crystal, symmetry, functional, E(VB) − E(VB−1) [eV]
Au2RaO4, I41/a, DFT (r2SCAN), 0.00
HfCu2Ca2S5, C2/m, DFT (r2SCAN), 0.10